compound & case & functional & remark & energy of molecular adsorption, with negative values meaning bound [eV] \\
\hline
amorphous SiO2 with 4.1 OH per nm² & (cyclopentadienyl)tris(dimethylamido)hafnium adsorbed on a full inhibitor layer of butyl(dimethylamino)dimethylsilane (bound by SiMe2(nBu)(NMe2) + H* → SiC6H15* + C2H7N; 2.1 per nm²), 1.45 nm² cell & optB88-vdW//r2SCAN+rVV10 & not checked against measurements; one patch of a glass that a learned potential made; the slab has a lower form & -1.10 \\
amorphous Si3N4 with 4.3 NH2 and 4.3 NH per nm² & TiBr4 adsorbed, 1.16 nm² cell & ωB97M-V//r2SCAN+rVV10 & not checked against measurements; includes a surface proton's move; one patch of a glass that a learned potential made; the slab has a lower form & -1.95 \\